formula; system; method; remark; Hf 4f7/2 binding energy shift relative to the substrate peak [eV]
OH-terminated m-HfO2(-111) (terminal OH: 2.3 nm⁻², bridging OH: 2.3 nm⁻²); "surface Hf atom (bonded to 6 O, and to O of the adsorbate; 1.8 Å below the adsorbate-free surface's top heavy atom) beside intact adsorbed HCOOH, adsorption density 0.76 nm⁻²"; HSE06 ΔSCF on r2SCAN+rVV10 geometries; "its lab check passed, but had no case like this; at best metastable, as a reacted form is lower; less sure for a transition metal in a compound"; 0.25